Simulation summary

Q: What does LAK on r²SCAN geometries give for hexagonal GaN (P63mc) with S substituting for 2.78% of the N atoms (1.2×10²¹ cm⁻³) (periodic array of neutral dopants, at the undoped r2SCAN lattice, no spin-orbit coupling) (remark: the same calculation in HSE06 missed its lab check)?
A: The optical effective mass along the c axis (undoped host, rigid bands, same electron concentration) is 0.427 mₑ and the basal-plane (⊥ c) electron conductivity mass of the pristine host under equivalent rigid-band n-type doping is 0.478 mₑ.

Q: What does LAK on r²SCAN+rVV10 geometries give for Se-site-doped 2H-MoSe$_2$ (P63/mmc) with an atomic ratio Cl/(Se + Cl) of 2.08% (6.7×10²⁰ cm⁻³) (bulk layered crystal, periodic array of neutral dopants, at the undoped r2SCAN+rVV10 lattice, no spin-orbit coupling) (remark: the same calculation in HSE06 missed its lab check)?
A: The optical effective mass along the c axis (undoped host, rigid bands, same electron concentration) is 0.606 mₑ and the basal-plane (⊥ c) electron conductivity mass of the pristine host under equivalent rigid-band n-type doping is 0.727 mₑ.

Task: estimate the TASK on r²SCAN geometries result for SnO2 (P42/mnm) with As on 4.17% of the Sn sites (1.1×10²¹ cm⁻³) (periodic array of neutral dopants, at the undoped r2SCAN lattice, no spin-orbit coupling) (remark: the same calculation in HSE06 missed its lab check).
Answer: optical effective mass along the c axis (undoped host, rigid bands, same electron concentration) 0.366 mₑ and basal-plane (⊥ c) electron conductivity mass of the pristine host under equivalent rigid-band n-type doping 0.442 mₑ

Q: What does TASK on r²SCAN geometries give for the P6₃mc phase of ZnO with 2.08% of its zinc atoms replaced by indium (8.8×10²⁰ cm⁻³) (periodic array of neutral dopants, at the undoped r2SCAN lattice, no spin-orbit coupling) (remark: the same calculation in HSE06 missed its lab check)?
A: The optical effective mass along the c axis (undoped host, rigid bands, same electron concentration) is 0.420 mₑ and the basal-plane (⊥ c) electron conductivity mass of the pristine host under equivalent rigid-band n-type doping is 0.439 mₑ.

Task: estimate the HSE06 on r²SCAN geometries result for R3m InGaZnO$_4$ with 11.1% of the Ga atoms replaced by Si (1.4×10²¹ cm⁻³) (crystal with Ga and Zn in separate layers, periodic array of neutral dopants, at the undoped r2SCAN lattice, no spin-orbit coupling) (remark: this method missed its lab check).
Answer: optical effective mass along the c axis (undoped host, rigid bands, same electron concentration) 0.534 mₑ and basal-plane (⊥ c) electron conductivity mass of the pristine host under equivalent rigid-band n-type doping 0.424 mₑ

Q: What does TASK on r²SCAN+rVV10 geometries give for Se-site-doped 2H-MoSe$_2$ (P63/mmc) with an atomic ratio P/(Se + P) of 2.08% (6.7×10²⁰ cm⁻³) (bulk layered crystal, periodic array of neutral dopants, at the undoped r2SCAN+rVV10 lattice, no spin-orbit coupling) (remark: the same calculation in HSE06 missed its lab check)?
A: The rigid-band optical effective mass of the undoped host along the c axis at the same hole density is 1.22 mₑ and the hole optical effective mass perpendicular to c from the rigid bands of the pristine host at equal carrier density is 0.854 mₑ.

Task: estimate the TASK on r²SCAN geometries result for the P6₃mc phase of ZnO with 1.39% of its zinc atoms replaced by silicon (5.9×10²⁰ cm⁻³) (periodic array of neutral dopants, at the undoped r2SCAN lattice, no spin-orbit coupling) (remark: the same calculation in HSE06 missed its lab check).
Answer: optical effective mass along the c axis (undoped host, rigid bands, same electron concentration) 0.447 mₑ and basal-plane (⊥ c) electron conductivity mass of the pristine host under equivalent rigid-band n-type doping 0.467 mₑ

Q: What does HSE06 on r²SCAN geometries give for Si$_3$Ge (space group P-4m2) in which B replaces 3.12% of the Ge atoms (3.8×10²⁰ cm⁻³) (ordered alloy, periodic array of neutral dopants, at the undoped r2SCAN lattice, no spin-orbit coupling) (remark: this method missed its lab check)?
A: The rigid-band optical effective mass of the undoped host along the c axis at the same hole density is 0.329 mₑ and the hole optical effective mass perpendicular to c from the rigid bands of the pristine host at equal carrier density is 0.333 mₑ.

Q: What does r2SCAN meta-GGA give for hexagonal ZnO (P63mc) with Br substituting for 2.78% of the O atoms (1.2×10²¹ cm⁻³) (periodic array of neutral dopants, at the undoped r2SCAN lattice, no spin-orbit coupling) (remark: the same calculation in HSE06 missed its lab check)?
A: The optical effective mass along the c axis (undoped host, rigid bands, same electron concentration) is 0.457 mₑ and the basal-plane (⊥ c) electron conductivity mass of the pristine host under equivalent rigid-band n-type doping is 0.477 mₑ.

Q: What does HSE06 on r²SCAN geometries give for Sb-doped 4H-SiC (P6₃mc, 3.0×10²¹ cm⁻³, 6.25% of Si sites substituted) (periodic array of neutral dopants, site beside 4 C (quasi-cubic), at the undoped r2SCAN lattice, site symmetry 3m, no spin-orbit coupling) (remark: this method missed its lab check; another form is close in energy, and other methods may prefer it)?
A: The optical effective mass along the c axis (undoped host, rigid bands, same electron concentration) is 1.37 mₑ and the basal-plane (⊥ c) electron conductivity mass of the pristine host under equivalent rigid-band n-type doping is 0.377 mₑ.

Task: estimate the r2SCAN meta-GGA result for heavily arsenic-doped 4H-SiC (P6_3mc) with 0.781% silicon-site substitution (3.8×10²⁰ cm⁻³) (periodic array of neutral dopants, site beside 4 C (quasi-cubic), at the undoped r2SCAN lattice, site symmetry 3m, no spin-orbit coupling) (remark: the same calculation in HSE06 missed its lab check; another form is close in energy, and other methods may prefer it).
Answer: optical effective mass along the c axis (undoped host, rigid bands, same electron concentration) 0.450 mₑ and basal-plane (⊥ c) electron conductivity mass of the pristine host under equivalent rigid-band n-type doping 0.389 mₑ

Task: estimate the LAK on r²SCAN geometries result for SnO2 (P42/mnm) with P on 4.17% of the Sn sites (1.1×10²¹ cm⁻³) (periodic array of neutral dopants, at the undoped r2SCAN lattice, no spin-orbit coupling) (remark: the same calculation in HSE06 missed its lab check).
Answer: optical effective mass along the c axis (undoped host, rigid bands, same electron concentration) 0.358 mₑ and basal-plane (⊥ c) electron conductivity mass of the pristine host under equivalent rigid-band n-type doping 0.439 mₑ

Task: estimate the HSE06 on r²SCAN geometries result for R3m InGaZnO$_4$ with 11.1% of the Ga atoms replaced by Ti (1.4×10²¹ cm⁻³) (crystal with Ga and Zn in separate layers, periodic array of neutral dopants, at the undoped r2SCAN lattice, no spin-orbit coupling) (remark: this method missed its lab check).
Answer: optical effective mass along the c axis (undoped host, rigid bands, same electron concentration) 0.534 mₑ and basal-plane (⊥ c) electron conductivity mass of the pristine host under equivalent rigid-band n-type doping 0.424 mₑ

Q: What does TASK on r²SCAN geometries give for SnO$_2$ (P42/mnm) doped on the Sn site at an atomic ratio Ta/(Ta + Sn) = 2.08% (5.7×10²⁰ cm⁻³) (periodic array of neutral dopants, at the undoped r2SCAN lattice, no spin-orbit coupling) (remark: the same calculation in HSE06 missed its lab check)?
A: The optical effective mass along the c axis (undoped host, rigid bands, same electron concentration) is 0.317 mₑ and the basal-plane (⊥ c) electron conductivity mass of the pristine host under equivalent rigid-band n-type doping is 0.383 mₑ.

Q: What does HSE06 on r²SCAN geometries give for R3m InGaZnO$_4$ with 11.1% of the Ga atoms replaced by Ge (1.4×10²¹ cm⁻³) (crystal with Ga and Zn in separate layers, periodic array of neutral dopants, at the undoped r2SCAN lattice, no spin-orbit coupling) (remark: this method missed its lab check)?
A: The optical effective mass along the c axis (undoped host, rigid bands, same electron concentration) is 0.534 mₑ and the basal-plane (⊥ c) electron conductivity mass of the pristine host under equivalent rigid-band n-type doping is 0.424 mₑ.

Q: What does LAK on r²SCAN geometries give for ZnO (P63mc) with F on 6.25% of the O sites (2.6×10²¹ cm⁻³) (periodic array of neutral dopants, at the undoped r2SCAN lattice, no spin-orbit coupling) (remark: the same calculation in HSE06 missed its lab check)?
A: The optical effective mass along the c axis (undoped host, rigid bands, same electron concentration) is 0.567 mₑ and the basal-plane (⊥ c) electron conductivity mass of the pristine host under equivalent rigid-band n-type doping is 0.586 mₑ.